Simulation summary

CsRbSiTeS2 (C2/m, monoclinic) by r2SCAN+rVV10 -> electron density of states mass 1.2 m_e, effective density of conduction states at 300 K 3.2e+19 per cm³, distance to the next conduction band 0.46 eV, hole mass 1.1 m_e, hole density of states mass 1.2 m_e, effective density of valence states at 300 K 3.1e+19 per cm³
Gd3AmZr4O14 (R-3m) by r2SCAN meta-GGA -> electron density of states mass 5.4 m_e, effective density of conduction states at 300 K 3.1e+20 per cm³, distance to the next conduction band of its spin 0.88 eV, distance to the conduction bottom of the other spin 0.83 eV, hole mass 22 m_e, hole density of states mass 11 m_e
ScGeF7 (P21/m, monoclinic) by r2SCAN meta-GGA -> electron density of states mass 3.4 m_e, effective density of conduction states at 300 K 1.5e+20 per cm³, distance to the next conduction band 0.23 eV, hole mass 5.8 m_e, hole density of states mass 5.8 m_e, effective density of valence states at 300 K 3.5e+20 per cm³
TlMnSnBr5 (C2/c, monoclinic) by r2SCAN+U+rVV10 -> electron density of states mass 1.8 m_e, effective density of conduction states at 300 K 6.2e+19 per cm³, distance to the next conduction band of its spin 0.13 eV, hole mass 1.7 m_e, hole density of states mass 3.5 m_e, effective density of valence states at 300 K 1.7e+20 per cm³
AgSbF6 (P-31c, trigonal) by r2SCAN meta-GGA -> electron density of states mass 0.62 m_e, effective density of conduction states at 300 K 1.2e+19 per cm³, distance to the next conduction band 1.02 eV, hole mass 14 m_e, hole density of states mass 23 m_e, effective density of valence states at 300 K 2.8e+21 per cm³
Sr5Ti2N6 (C2/c, monoclinic) by r2SCAN meta-GGA -> electron density of states mass 0.65 m_e, effective density of conduction states at 300 K 1.3e+19 per cm³, distance to the next conduction band 0.23 eV, hole mass 2.7 m_e, hole density of states mass 5.4 m_e, effective density of valence states at 300 K 3.1e+20 per cm³
Cs4TeSe (P4/mmm, tetragonal) by r2SCAN+rVV10 -> electron density of states mass 0.34 m_e, effective density of conduction states at 300 K 5.1e+18 per cm³, distance to the next conduction band 0.49 eV, hole mass 2.7 m_e, hole density of states mass 5.2 m_e, effective density of valence states at 300 K 3e+20 per cm³
LiBa2AgO4 (P4/mmm, tetragonal) by r2SCAN meta-GGA -> electron density of states mass 1.8 m_e, effective density of conduction states at 300 K 6e+19 per cm³, distance to the next conduction band 3.55 eV, hole mass 1.9 m_e, hole density of states mass 1.8 m_e, effective density of valence states at 300 K 6.2e+19 per cm³